Computed values

## InFe3O6 (R3, #146), in the Fe3GaO6 lattice
r²SCAN+rVV10 results
magnetic moment: 0.50 μB per atom

## infinite-layer FeSrO2, ferromagnetic (001) sheets with alternating magnetization
DFT (PBE) results
magnetic moment: 0.00 μB per atom

## corundum-type Cr2O3, sheared by +1.2% between the [11-20] and [1-100] axes
RPBE results
magnetic moment: 0.00 μB per atom

## PdPtCo2 (Pmmm, #47), +1.5% equibiaxial strain in (001), other strain components zero
DFT (PBEsol) results
magnetic moment: 1.11 μB per atom

## Ni3Pd2 (C2/m, #12), ferromagnetic (010) sheets with alternating magnetization
DFT (PBE) results
magnetic moment: 0.00 μB per atom

## PtNiCo2 (I4/mmm, #139)
revPBE results
magnetic moment: 1.18 μB per atom

## bcc Fe
DFT (PBE) results
magnetic moment: 2.15 μB per atom
expt.: saturation moment per atom = 2.22 μB (from saturation magnetisation)

## FeTi2CSn (P4/mmm, #123), in the FeMn2CSn lattice
DFT (PBE) results
magnetic moment: 0.16 μB per atom

## MnP2O7 (P6_3/m, #176), FM
DFT (PBEsol) results
magnetic moment: 0.30 μB per atom

## PtVSSe3 (P3m1, #156)
DFT (LDA) results
magnetic moment: 0.20 μB per atom

## VSeTe, sheet, +2% uniaxial strain along a shortest lattice vector
DFT (PBE) results
magnetic moment: 0.33 μB per atom

## PdPtFe2 (P4/mmm, #123)
DFT (LDA) results
magnetic moment: 1.64 μB per atom

## AlPtMnTa (F-43m, #216)
DFT (r2SCAN) results
magnetic moment: 0.22 μB per atom

## In2CuGeO6 (P-6m2, #187), +3% equibiaxial strain in (11-20), other strain components zero
PBEsol+D3(BJ) results
magnetic moment: 0.10 μB per atom

## La3TiSc2O9 (Cmmm)
WC results
magnetic moment: 0.03 μB per atom

## Co3NiCu2 (Cm), -2% uniaxial strain along [010]
RPBE results
magnetic moment: 0.94 μB per atom

## GdRhAgIn3 (Pmma)
PBE+U results
magnetic moment: 1.21 μB per atom

## WVS2Se2 (P3m1)
SCAN results
magnetic moment: 0.16 μB per atom

## double perovskite OsCdBa2O6
DFT (PBE) results
magnetic moment: 0.20 μB per atom

## Pd2CoNi (P3m1), on the lattice of Fe2CoNi
BLYP results
magnetic moment: 0.72 μB per atom

## V3Pb4O13Se (R3m)
PBE+U results
magnetic moment: 0.14 μB per atom

## Cs3Mn2F7 (I4/mmm)
PBE+U results
magnetic moment: 0.00 μB per atom

## Al2GaNi9 (P4/mmm, #123), under uniaxial strain of +3% in the [100] direction, other dimensions fixed
DFT (LDA) results
magnetic moment: 0.11 μB per atom

## BiMnF6 (Cmme)
PBE+U results
magnetic moment: 0.00 μB per atom

## CoZrScGe4 (Cmcm, #63)
DFT (PBE) results
magnetic moment: 0.00 μB per atom

## Fe2GeSi (P-6m2, #187)
DFT (PBE) results
magnetic moment: 0.57 μB per atom
expt.: FeSi0.5Ge0.5 (alloy, P213): saturation moment per atom = 0.1 μB (polycrystal, spontaneous moment)

## TiHf2VO8 (P2)
SCAN results
magnetic moment: 0.08 μB per atom

## Ni2AlO4 (Fd-3m)
MS2 results
magnetic moment: 0.43 μB per atom

## TiCsBr3 (P6_3/mmc, #194), biaxially strained by +2% in the (0001) plane
PW91 results
remark: doubtful: the k-mesh, or the interpolation on it, may be too coarse
magnetic moment: 0.28 μB per atom

## Al9MnMg3Si5 (P-62m, #189)
DFT (PBE) results
magnetic moment: 0.00 μB per atom

## NiWO4 (P2/c)
BLYP results
remark: not the ground state
magnetic moment: 0.33 μB per atom

## Ni5Pt3MnFe3 (Pmmm, #47)
revPBE results
magnetic moment: 1.40 μB per atom